crystal, system, functional, remark, "log₁₀(r(oxidised Cu)/r(SiO2)), T = 150 °C", "log₁₀(r(oxidised Cu)/r(SiO2)), T = 250 °C", "log₁₀(r(oxidised Cu)/r(SiO2)), T = 350 °C"
Cu2O(100) model of Cu native oxide with 5.6 bridging OH nm⁻² compared with amorphous SiO2 with 4.1 OH nm⁻², "initial uptake of (cyclopentadienyl)tris(dimethylamido)hafnium with no inhibitor, p_precursor = 10 Pa", transition-state theory on optB88-vdW//r2SCAN+rVV10 (no better than guessing on published processes), "r2SCAN+rVV10 missed its lab check on sticking probabilities; first steps on ideal surfaces, not a film's selectivity; one patch of a glass that a learned potential made; the slab has a lower form; this approach missed its lab check on selectivity", 0.0, 0.0, -0.4